DFT results

Q: What does r²SCAN give for CuRh2Se4 (I41/amd)?
A: The N(E) within ~0.4 eV of E_F is 0.452 states/eV per atom.

Task: estimate the GGA-PBEsol result for W substituting for Ti in HfTiC2 (P4/mmm) (1 in 8).
Answer: N(E) within ~0.4 eV of E_F 0.204 states/eV per atom

Task: estimate the r²SCAN result for GaSn (I-4m2).
Answer: N(E) within ~0.4 eV of E_F 0.502 states/eV per atom

Task: estimate the GGA-PBE result for Ag6SnSb (Pmm2).
Answer: N(E) within ~0.4 eV of E_F 0.272 states/eV per atom

Q: What does PW91 give for a neutral W vacancy in TiW (Pm-3m) (32-atom cell)?
A: The N(E) within ~0.4 eV of E_F is 1.437 states/eV per atom.

Task: estimate the GGA-PBEsol result for LaRh2B2C (I4/mmm).
Answer: N(E) within ~0.4 eV of E_F 0.374 states/eV per atom

Q: What does r²SCAN give for the point defect Va_B^{0} in NiB (Cmcm) (24 atoms/cell)?
A: The N(E) within ~0.4 eV of E_F is 0.330 states/eV per atom.

Q: What does GGA-PBE give for the point defect Ge_As in La6GaAs (P4/mmm) (on 1 of 4 sublattice sites)?
A: The N(E) within ~0.4 eV of E_F is 1.190 states/eV per atom.

Q: What does GGA-PBEsol give for Nb2Si3C5 (Cm)?
A: The N(E) within ~0.4 eV of E_F is 0.487 states/eV per atom.

Task: estimate the GGA-PBEsol result for Sn substituting for Sb in tetragonal Mn2Sb (P4/nmm) (1 in 8) (remark: not the ground state; doubtful: two programs disagree under PBEsol).
Answer: N(E) within ~0.4 eV of E_F 1.122 states/eV per atom, spin polarization near the Fermi level 2.07 % and total spin moment m_s of the cell 38.18 μB

Task: estimate the r²SCAN result for TiC (I4/mmm).
Answer: N(E) within ~0.4 eV of E_F 0.135 states/eV per atom

Task: estimate the RPBE result for the point defect Zr_Hf in HfMoC (P3m1) (on 1 of 9 sublattice sites).
Answer: N(E) within ~0.4 eV of E_F 0.617 states/eV per atom

Q: What does GGA-PBEsol give for the point defect Va_Tl^{0} in YbTlSSe (R3m) (28 atoms/cell)?
A: The N(E) within ~0.4 eV of E_F is 1.443 states/eV per atom.

Task: estimate the AM05 result for the point defect Pb_In in AuAgIn (F-43m) (on 1 of 8 sublattice sites).
Answer: N(E) within ~0.4 eV of E_F 0.360 states/eV per atom

Q: What does vdW-DF-C09 give for S substituting for N (site 1 of 6) in Hf3TaNb2N6 (P3m1) (5.56% S)?
A: The N(E) within ~0.4 eV of E_F is 0.315 states/eV per atom.

Task: estimate the LDA result for Hf4SeS3Te4 (P3m1).
Answer: N(E) within ~0.4 eV of E_F 0.218 states/eV per atom